Q: What does r²SCAN+rVV10 give for Cu adatom on Cu(100), 3% biaxial tension?
A: The shortest distance to an Cu atom at the transition state of the lowest-barrier hop is 2.28 Å, the transition-state height above the clean surface's topmost atom, for the lowest-barrier hop is 1.76 Å, the Bader charge at the saddle point of the lowest-barrier hop is 0.00 e and the absolute Hirshfeld spin moment of the adatom at the saddle point of the easiest hop is 0.00 μ_B.